Calculated properties

Compound  Case  Theory  Remark  Result
a free-standing (110) film of 5 cation layers cut from tetragonal (P42/nmc) HfO2  indexed on a 3.6 × 3.6 × 5.2 Å cell, bare, held to its symmetry  HSE06 on r2SCAN+rVV10 geometries  not checked against measurements; keeps its phase only while its symmetry is held  surface energy σ (mean of both faces) 1.95 J/m2; relative energy ΔE referenced to monoclinic P21/c bulk 787.6 meV per cation; absolute vacuum-level difference between the two surfaces 0.00 eV
isolated slab with 6 metal-atom layers built from bulk antipolar Pbca Hf₀.₅Zr₀.₅O₂ in the (001) orientation  Miller indices referred to a 10.0 × 5.2 × 5.1 Å cell, alternating Hf and Zr planes, 2 H₂O adsorbed per 53 Å² cell on each surface  r2SCAN on r2SCAN+rVV10 geometries  the same calculation in r2SCAN+rVV10 missed its lab check  surface energy σ (mean of both faces, relative to the crystal and free H2O at 0 K) 0.47 J/m2; average adsorption energy E_ads per H₂O molecule, referenced to the clean slab (negative if favourable) -2.304 eV
a free-standing (100) film of 8 cation layers cut from tetragonal (P42/nmc) ZrO2  indexed on a 3.6 × 3.6 × 5.2 Å cell, with 1 HF taken up on each face per 37 Å² cell  r2SCAN on r2SCAN+rVV10 geometries  not checked against measurements  surface energy σ (mean of both faces, relative to the crystal and free HF at 0 K) 0.46 J/m2; energy with respect to the bulk monoclinic (P21/c) phase and isolated HF at 0 K 214.1 meV per cation; bulk energy difference ΔE, parent phase minus monoclinic (P21/c) phase 79.8 meV per cation